Calculated properties

compound; system; theory; remark; ¹⁷O quadrupole coupling constant (C_Q) [MHz]
low-density non-crystalline InGaZnO₄ (mass density 4.75 g/cm³); O atom (bonded to 3 Ga at 1.84 to 1.96 Å), undefected host, quenched structure no. 6; LAK on r²SCAN geometries; "such values missed their lab check; a learned potential made the glass"; 4.84